Computed values

When Ge-substituted HfO2 (monoclinic, P21/c) with a Ge cation fraction of 18.8% (stress-free, one quasi-random Hf26Ge6O64 cell) is calculated with HSE06 (remark: the monoclinic phase is strongly distorted), the εr^S (static, mean) is 17.2, the minimum principal static dielectric constant (clamped, constant strain) is 14.5, the ε2^S (static, ε1^S ≤ ε2^S ≤ ε3^S, principal values) is 17.8 and the largest principal static εr at constant strain is 19.4.

When the band of the symmetric C-H stretch of CH3 bonded to Si (2 modes per cell) at the reacting site after the step O-H* + O-SiMe2(NMe2)* → (O)2SiMe2* + HNMe2 (earlier: SiMe2(NMe2)2 binds at O-H and loses NMe2 as HNMe2) on a-SiO2 terminated by OH at an areal density of 4.1 nm⁻² (1.5 nm² cell) is calculated with r2SCAN+rVV10 (remark: such values missed their lab check in r2SCAN+rVV10; one small patch, and a learned potential made the glass; the product may have lower forms), the intensity-weighted ⟨ν̃_harm⟩ is 3023 cm^-1, the anharmonicity-corrected wavenumber (Morse model) is 2897 cm^-1 and the ω_harm (D in place of H) is 2173 cm^-1.

When a Si atom (in C3H9Si; bonded to 3 C, and to O of the surface) of reacted SiMe3Cl (split into C3H9Si (on O) and Cl (on Zr)) on bare (-111) surface of monoclinic ZrO2 (coverage 0.75 per nm²) is calculated with PBEsol ΔSCF on r2SCAN+rVV10 geometries (remark: not checked against measurements; other products may be lower), the Si 2p3/2 binding energy shift relative to Si bonded to 3 C and one Cl in gas-phase SiMe3Cl is -1.07 eV.

When the point defect Zn_In in zinc blende indium phosphide is calculated with DD-RSH-CAM (remark: this method missed its lab check), the max. stable charge state q is 0.00 e and the minimum stable charge state is -1 e.

We ran LDA on rock salt GaN with Sc on 25% of the cation sites (stress-free, one quasi-random Ga36Sc12N48 cell) and found that its lattice constant a is 4.253 Å.

We ran r2SCAN+rVV10 on polar orthorhombic (Pca21) HfO2 with Ba on 3.12% of the cation sites and compensating vacancies on 1.56% of the O sites (clamped to the polar phase's (001) plane at +1% biaxial strain, in its own lowest orientation, one quasi-random Hf31BaO63 cell) (remark: not checked against measurements) and found that its computed VBM–CBM gap (counting any defect levels) is 4.50 eV.

We ran r2SCAN+rVV10 on triethylaluminium adsorbed on a full inhibitor layer of aniline (bound by aniline → C6H6N* + ½ H2; 2.6 per nm²), less one molecule per cell, on bare Mo(110) (1.54 nm² cell) (remark: not checked against measurements) and found that its molecular adsorption energy, E(surface + molecule) − E(surface) − E(molecule) is -2.23 eV.

When the model's 3 Hf atoms bonded to five O and one Al in the monoclinic HfO2(001) in a stack of monoclinic HfO2(001) between Ti3AlC(001) electrodes is calculated with PBEsol on r2SCAN geometries (remark: atoms' shifts narrowly missed their lab check; one small model of the interface; the stack's own moments are left out; the shift's zero is unsure by a few tenths of an eV; the frozen core made Hf's shifts 21% too large in test molecules), the avg. initial-state Hf 4f CLS w.r.t. the average BE 3–5.5 Å from the metal in m-HfO2(001) is -0.23 eV, the min ΔE_init(Hf 4f) relative to the mean binding energy 3–5.5 Å from the metal in monoclinic HfO2(001) is -0.30 eV and the max ΔBE_initial(Hf 4f) vs. the m-HfO2(001) average at 3–5.5 Å from the metal is -0.18 eV.

We ran ωB97M-V without VV10//ωB97X-D3(BJ) on gaseous SnMe3(NMe2) (name: (dimethylamido)trimethyltin) (remark: not checked against measurements) and found that its average static electronic dipole polarizability is 16.8 Å³.

We ran PBE0-D3(BJ) on r2SCAN+rVV10 geometries on the reaction Si-Si + HF → Si-F + H-Si of one molecule with one Si-Si bond in amorphous Si44O66 (SiOₓ, x = 1.5) (at one 2.37 Å bond picked for a low product, with the attacked Si bonded to 3 O and 1 Si, and the leaving Si to 2 O and 2 Si at angles of 99°, 109° and 117° to the bond) (remark: the glass is a bond-switching model) and found that its computed band gap at Γ of the host cell before the molecule is added is 5.01 eV, its computed Γ-point band gap of the supercell in the pre-reaction complex is 4.96 eV, its computed zone-centre energy gap of the cell at the reaction's saddle point is 4.98 eV and its computed product-state energy gap of the cell at the Gamma point is 5.00 eV.

When the elementary step SiH2I2* → SiH2I* + I* on the Si termination of tetragonal MoSi2(112) at 12.1 nm⁻² O precoverage (1.24 nm² cell) is calculated with optB88-vdW//rev-vdW-DF2 (remark: the same calculation in rev-vdW-DF2 missed its lab check on clean surfaces' barriers; the layer has a lower arrangement that the search missed; the barrier may be too high, as the path starts above the reactants' lowest state; the surface itself rearranges; the layer rearranges into a higher form than its reference, and a lower one may exist; may include a further rebuilding of the surface; it binds differently on the clean surface), the coverage-induced shift of the transition-state energy from its clean-surface value, both relative to the gas phase is 3.62 eV.

We ran CCSD(T)//ωB97X-D3(BJ) on the gas-phase reaction SiH2Cl2 + (CH3)3CNH2 → SiHCl2NHC(CH3)3 + H2 (remark: the same calculation in ωB97M-V missed its lab check on activation energies) and found that its activation enthalpy ΔH‡ at 298 K for the singlet pathway from isolated reactants is 138.4 kJ/mol.